Calculated properties

## Nb3Hg (Pm-3n)
r2SCAN results
mass density: 10.82 g/cm^3
E_compound − E_competing phases: 96 meV/atom
cohesive energy (E_coh): 4.84 eV per atom
electronic density of states at the Fermi level N(EF): 1.55 per eV per atom

## PtUAs (P63mc)
r2SCAN results
mass density: 13.35 g/cm^3
cohesive energy (E_coh): 5.67 eV per atom
electronic density of states at the Fermi level N(EF): 0.53 per eV per atom

## cubic RbClO4 (F-43m)
rev-vdW-DF2 results
mass density: 2.78 g/cm^3
expt.: RbClO4 (orthorhombic, Pnma): density 3.014 g/cm³ (single crystal)

## Ba2Sb (I422)
r2SCAN results
mass density: 4.99 g/cm^3
E_compound − E_competing phases: 97 meV/atom
cohesive energy (E_coh): 3.22 eV per atom
electronic density of states at the Fermi level N(EF): 0.49 per eV per atom
expt.: Ba2Sb (La2Sb type, I4/mmm): density 5.23 g/cm³ (X-ray diffraction)

## ZnGd2Si3 (P63/mmc)
r2SCAN results
mass density: 6.62 g/cm^3
E_compound − E_competing phases: 13 meV/atom
cohesive energy (E_coh): 4.61 eV per atom
electronic density of states at the Fermi level N(EF): 0.17 per eV per atom

## LuAgSe2 (R-3m)
r2SCAN results
mass density: 6.31 g/cm^3
cohesive energy (E_coh): 4.35 eV per atom
expt.: LuAgSe2 (orthorhombic, AgErSe2 type, P212121): density 7.64 g/cm³ (X-ray density)

## Be2SrSi2 (I4/mmm)
PBE results
mass density: 3.31 g/cm^3
E_compound − E_competing phases: 34 meV/atom
cohesive energy (E_coh): 3.82 eV per atom
electronic density of states at the Fermi level N(EF): 0.20 per eV per atom

## Ga2CaP2 (P63/mmc)
r2SCAN results
mass density: 3.83 g/cm^3
E_compound − E_competing phases: -34 meV/atom
cohesive energy (E_coh): 3.72 eV per atom
expt.: density 3.853 g/cm³ (hexagonal, single crystal, 200 K, X-ray density)

## AgLuTeSe (P212121)
r2SCAN+D4 results
mass density: 7.81 g/cm^3
E_compound − E_competing phases: 77 meV/atom

## TaNiCsSe3 (Cmcm), NM calculation
r2SCAN results
mass density: 6.85 g/cm^3
cohesive energy (E_coh): 4.40 eV per atom
electronic density of states at the Fermi level N(EF): 0.26 per eV per atom

## AlLiTe2 (P41212)
r2SCAN results
mass density: 3.83 g/cm^3
E_compound − E_competing phases: 43 meV/atom
cohesive energy (E_coh): 3.24 eV per atom

## ZnNaSb (P63mc)
PBE results
mass density: 4.97 g/cm^3
E_compound − E_competing phases: 9 meV/atom
cohesive energy (E_coh): 1.94 eV per atom